Simulation summary

According to r2SCAN-D4//ωB97X-D3(BJ), gaseous ScH(iPr)2 (name: hydridodiisopropylscandium) (remark: not checked against measurements) has a first vertical ionization energy of 7.20 eV, a first adiabatic ionization energy of 6.78 eV, an adiabatic EA (anion rearranges during geometry optimization) of 0.46 eV and a VDE of the anion after isomerisation of 0.89 eV.
According to HSE06 on r2SCAN geometries, a Ga atom (bonded to 4 O; 3.21 Å from the defect) at an O vacancy with one H 3.6 Å away (charge -1; as H on metal; the missing O was bonded to 2 In and 1 Ga; the metals nearest to the vacant site are Zn at 1.5 Å, In at 1.9 Å, Zn at 2.1 Å, Zn at 2.6 Å and Ga at 3.0 Å) in a-InGaZnO₄ obtained at a quenching rate of 270 K ps⁻¹ (remark: such values missed their lab check; a learned potential made the glass; metals trap two of the electrons, and in HSE06 such forms are almost never as stable as charge +1; includes a lasting rearrangement of the glass) has a C_Q (e²qQ/h) of ⁷¹Ga of 21.4 MHz.
At the DFT (r2SCAN) level, an O atom (bonded to 3 Ga; 2.79 Å from the defect) at an O vacancy (charge +2; the missing O was bonded to 3 Ga; nearest metals Ga at 1.8 Å, Ga at 2.5 Å, Ga at 2.5 Å, Ga at 2.5 Å and Ga at 3.1 Å) in amorphous Ga2O3 (remark: such values missed their lab check; a learned potential made the glass; includes a lasting rearrangement of the glass) shows a C_Q (e²qQ/h) of ¹⁷O of 5.41 MHz and an EFG asymmetry parameter η of 0.35.
At the HSE06-D3(BJ)//r2SCAN+rVV10 level, the reaction O-AlMeCl* + NH2 → O-AlCl(CH2)* + NH3 (hydrogen abstraction by a radical; following O-H* + AlMe2Cl → O-AlMeCl* + CH4; the grafted Al is bonded to one O and one OH of the surface) on hydroxylated α-cristobalite SiO₂(101) (single silanols, 4.9 OH/nm²) (in-plane supercell area of 1.63 nm²) shows a post-reaction slab LUMO (vs. vacuum, any volatile product removed) of -2.72 eV.